DFT results

The (201) surface of monoclinic Bi₂Ag₂LiCs₃ (space group C2/m) was studied in r²SCAN, where its surface energy per unit area equals 0.24 J m-2.

The (210) surface of cubic MnLiAs (space group F4̄3m) was studied in r²SCAN+rVV10 (remark: perhaps lowered by a distortion), where its surface energy per unit area equals 1.08 J m-2.

Within r²SCAN, the (01-18) surface of HfW4C5 (space group R-3m) is found to have a surface energy per unit area of 2.98 J m-2.

The (112) surface of orthorhombic HfLi₂TeO₆ (space group Pnn2) was studied in r²SCAN+rVV10 (remark: may be polar), where its surface energy per unit area equals 1.45 J m-2.

The (100) surface of monoclinic Ni₅Ba₁₀O₁₇ (space group C2/m) was studied in r²SCAN, where its surface energy per unit area equals 0.40 J m-2.

Within r²SCAN, the (011) surface of orthorhombic Mo₁₃Ti₃ (space group Amm2) is found to have a surface energy per unit area of 3.19 J m-2.

Within r²SCAN, the (310) surface of tetragonal MoN₉ (space group I4/m) is found to have a surface energy per unit area of 0.03 J m-2.

Within GGA-PBEsol, the (100) surface of orthorhombic Ni₂La₃SrN₄ (space group Amm2) is found to have a surface energy per unit area of 0.81 J m-2.

Within r²SCAN, the (103) surface of tetragonal OsB (space group I4₁md) is found to have a surface energy per unit area of 3.09 J m-2.

The (101) surface of orthorhombic MoFeF₆ (space group Imma) was studied in r²SCAN+U (remark: may be polar), where its surface energy per unit area equals 0.58 J m-2.

The (101̄0) surface of α-B₂O₃ was studied in r²SCAN+rVV10, where its surface energy per unit area equals 0.88 J m-2. Experiment gives B2O3 (phase not stated) a mean surface energy of 0.096 J/m² (solid).

Within r²SCAN, the (102) surface of tetragonal CrMo₃ (space group P4/nmm) is found to have a surface energy per unit area of 3.09 J m-2.

Within r²SCAN, the (111) surface of cubic GaCuCs₂Cl₆ (space group Fm3̄m) is found to have a surface energy per unit area of 0.10 J m-2.

The (001) surface of tetragonal GaMn₃ (space group I4/mmm) was studied in r²SCAN, where its surface energy per unit area equals 1.65 J m-2.

The (30-31) surface of YFe3Si2 (space group P6/mmm) was studied in r²SCAN, where its surface energy per unit area equals 2.00 J m-2.

The (103) surface of tetragonal Al₃FeZnCu₂Te₈ (space group P4̄2₁m) was studied in r²SCAN+rVV10, where its surface energy per unit area equals 0.55 J m-2.

The (011̄2) surface of rhombohedral Fe₃Mn₄Mo (space group R3̄m) was studied in r²SCAN, where its surface energy per unit area equals 1.98 J m-2.

The (011̄5) surface of rhombohedral SnCuCl₃ (space group R3̄c) was studied in r²SCAN+rVV10 (remark: perhaps lowered by a distortion), where its surface energy per unit area equals 0.22 J m-2.

The (114̄) surface of triclinic TiHfLa₃LiO₉ (space group P1) was studied in r²SCAN, where its surface energy per unit area equals 1.18 J m-2.

Within r²SCAN+rVV10, the (301) surface of orthorhombic MgBaSb₂ (space group Pnma) is found to have a surface energy per unit area of 0.61 J m-2.

Within r²SCAN+U, the (201) surface of orthorhombic FeCsO₂ (space group Pnma) (remark: may be polar) is found to have a surface energy per unit area of 0.82 J m-2.

Within GGA-PBEsol, the (202̄1) surface of hexagonal Fe₇B₃ (space group P6₃mc) is found to have a surface energy per unit area of 3.18 J m-2.

The (001) surface of gamma-FeNaO₂ was studied in r²SCAN, where its surface energy per unit area equals 1.21 J m-2.

Within r²SCAN, the (010) surface of monoclinic TiKTe₂ (space group P2/c) is found to have a surface energy per unit area of 0.27 J m-2.